At the ωB97M-V/C-PCM//B3LYP-D4 level, the Si(NHSiH3)F2-NHSiH3 + H3PO4 reaction in water (Si–N bond breaking, silicon nitride cluster model) (3 further explicit waters, etchant at 1 mol/L, associative path) (remark: this method missed its lab check) shows a Gibbs energy of the reactant complex relative to the separated reactants (25 °C) of 32.8 kJ/mol, a Gibbs energy of the first transition state relative to the separated reactants (Si-O forms, 25 °C) of 33.9 kJ/mol, a Gibbs energy of the first intermediate relative to the separated reactants (adduct, 25 °C) of 33.8 kJ/mol, a Gibbs energy of the second transition state relative to the separated reactants (2 H transfers, 25 °C) of 45.2 kJ/mol, a Gibbs energy of the second intermediate relative to the separated reactants (adduct, 25 °C) of -2.0 kJ/mol and a Gibbs energy of the third transition state relative to the separated reactants (Si-N breaks, 25 °C) of 11.4 kJ/mol.